Computed values

Q: What does DFT (r2SCAN) give for FeHf2Os (Fm-3m)?
A: The ΔEf is -0.46 eV/atom.

Task: estimate the DFT (r2SCAN) result for BBe3N3 (R3c).
Answer: ΔEf -1.07 eV/atom

Q: What does hybrid DFT (HSE06) give for La2LuCl9 (P321)?
A: The ΔEf is -2.52 eV/atom.

Q: What does r²SCAN+rVV10 give for ClF3 (chlorine trifluoride) (C2/m)?
A: The ΔEf is -0.73 eV/atom.